Crystal & Symmetry & System & Method & Remark & Result \\
\hline
bare Ir(111) & - & band of the C-H stretch of CH3 bonded to N (the lower in wavenumber of 2 such; 2 modes per cell) at the reacting site before the step SiMe3* → SiMe2* + Me* (earlier: SiMe3(NMe2) dissociates at its bond to NMe2), 1.0 nm² cell & GGA-PBEsol & such values missed their lab check in r2SCAN+rVV10 & intensity-weighted mean harmonic frequency 2690 1/cm \\
β-Ga2O3 & C2/m, No. 12 & (V_Ga–S_O) defect complex, charge 0, spin 1/2, on the Ga site with 4 O at a mean 1.84 Å and the O site with 3 Ga at a mean 1.87 Å, about C1 symmetry, nucleus: O with 3 Ga at 1.83 to 1.99 Å, 3.14 Å from the atom with the most spin & r2SCAN on HSE06 geometries & a lower, rearranged state exists & ¹⁷O NQCC 5.06 MHz; N↑ − N↓ in the atom's Voronoi cell 0.025 electrons \\